Computed values

Q: What does BEEF-vdW give for the neutral point defect C_N in NiCN2 (Cmcm) (supercell size: 32 atoms) (remark: doubtful: the moment doesn't fit the electron count, so bands are partly filled on this k-mesh)?
A: The total spin moment ms of the cell is 0.746 μB and the largest single-site spin moment (m_max) is 1.155 μB.